First-principles data

## interstitial O in amorphous InGaZnO4, charge -1, with O bonded to Ga at 1.93 Å, Zn at 1.99 Å, Ga at 2.02 Å
r²SCAN results
remark: a learned potential made the glass
net charge on that O (Bader partitioning): -1.00 e